KLiAgAs (#160) by MACE-MPA-0 (machine-learned potential) (remark: without LO-TO splitting) -> highest Γ-point phonon frequency 339 cm-1
C20H17N3O3 (P1), at 4 GPa by r2SCAN+D3(BJ) -> calculated band-gap energy 3.15 eV
CuAl8 (I4/mmm), +2% biaxial strain in the (001) plane by HSEsol (remark: doubtful) -> energy relative to the unstrained structure 7.787 meV atom⁻¹
Na2NbVS4 (#187) by SevenNet-l3i5 (machine-learned potential) -> isotropic shear modulus μ (Hill approximation) 32.88 GPa, Hill-averaged Young's modulus 83.47 GPa, elastic stiffness c11 120.1 GPa, elastic stiffness c12 45.80 GPa, elastic stiffness c13 23.45 GPa, elastic stiffness c33 118.7 GPa
La6IrO12 (#148) by SevenNet-l3i5+D3(BJ) (machine-learned potential) -> formation energy per atom -2.96 eV/atom
GeSiO4 (#109), +3% biaxial strain parallel to (001) by BEEF-vdW -> V/N 9.3 Å^3/atom
Bi2SbTe3 (P-3m1), -4.5% uniaxial strain along [0001] by r2SCAN+D3(BJ) (remark: doubtful) -> energy relative to the unstrained structure 6.369 meV atom⁻¹
Hf2V3Rh (R-3m) by DFT-r2SCAN -> density of electronic states g(E) within roughly 0.2 eV on either side of the Fermi level 0.547 states/eV per atom, isotropic shear modulus μ (Hill approximation) 73.16 GPa, Hill-averaged Young's modulus 193.8 GPa, elastic stiffness c11 263.6 GPa, elastic stiffness c12 126.4 GPa, elastic stiffness c13 146.4 GPa
LiRuS3 (#148) by DFT-PBEsol -> V/N 16.5 Å^3/atom
FeCoPd6 (#123), -2.25% biaxial (001) strain at constant perpendicular cell length by DFT-HSE06 -> density of electronic states g(E) within roughly 0.2 eV on either side of the Fermi level 0.433 states/eV per atom, spin polarisation of the electronic states near the Fermi level -54.87 %, max. atomic spin moment ms 3.773 Bohr magnetons
ZnBe2S3 (#9) by DFT-r2SCAN -> electron band mass 0.39 m0
TiFe2Al (#123), -2.25% biaxial strain parallel to (100) by DFT-PBEsol (remark: without LO-TO splitting) -> highest Γ-point phonon frequency 400 cm-1
HfScZn4 (#186) by DFT-r2SCAN -> density of electronic states g(E) within roughly 0.4 eV on either side of the Fermi level 0.806 states/eV per atom, isotropic shear modulus μ (Hill approximation) 67.22 GPa, Hill-averaged Young's modulus 166.6 GPa, elastic stiffness c11 195.7 GPa, elastic stiffness c12 68.68 GPa, elastic stiffness c13 56.63 GPa
In4Al2N3Sb3 (#156), at 0.5 gigapascals by rev-vdW-DF2 -> V/N 20.7 Å^3/atom
Y3MnAl3SiGe (#174), antiferromagnetic order between adjacent (0001) planes by DFT-PBEsol -> lattice parameter a 6.866 Å, c-axis lattice parameter 4.177 Å, mass per unit volume 4.901 g/cm3, average distance from each atom to its closest neighbor 2.715 Å
UPd2Pb2 (#139) by DFT (LDA) -> formation energy per atom 0.22 eV/atom
Au2CdSiSe2Te2 (Fmm2) by SG4 -> V/N 27.3 Å^3/atom
Hf2MoCo6Al3 (#123) by MACE-MPA-0 (machine-learned potential) (remark: doubtful: it relaxed to a cell whose proportions differ from the given one's by over 8%) -> V/N 13.3 Å^3/atom
Zr3Co3Zn2Hg (#38), -1.5% biaxial strain parallel to (001) by DFT-r2SCAN -> calculated band-gap energy 0.00 eV
BaZnPb6 (P4/mmm), on the lattice of BaZnIn6 by mTASK (remark: doubtful) -> density of electronic states g(E) within roughly 0.2 eV on either side of the Fermi level 0.340 states/eV per atom
ScAuGa (#187) by DFT-HSE06 -> calculated band-gap energy 0.00 eV
ZrS (#129), +3% biaxial (110) strain at constant perpendicular cell length by GFN1-xTB (tight binding) -> density of electronic states g(E) within roughly 0.2 eV on either side of the Fermi level 4.261 states/eV per atom, Fermi velocity averaged over the Fermi surface 0.682 10⁵ m/s, energy relative to the unstrained structure 17.27 meV atom⁻¹, mean in-plane normal stress in the tension-positive convention 2.829 GPa
In4TeSe2S (#156) by rev-vdW-DF2 (remark: doubtful: the gap is so narrow that the bands may be crossed or inverted) -> calculated Eg^dir 0.150 eV
Zr2ScRu3 (#71) by DFT-r2SCAN -> mass per unit volume 8.449 g/cm3, average distance from each atom to its closest neighbor 2.651 Å, lattice parameter a 3.223 Å, b-axis lattice constant 4.523 Å, c-axis lattice parameter 14.31 Å, Ru-site bond distance averaged over the first neighbor shell 2.926 Å